Calculated properties

According to PET-OMAD-S (machine-learned potential), Ti2VC2N (C2/m) (remark: doubtful: the cell and its end members may not have kept one structure) has an energy relative to the composition-weighted average of Ti₃C₂N and V₃C₂N in their Immm forms of 5.120 meV atom⁻¹.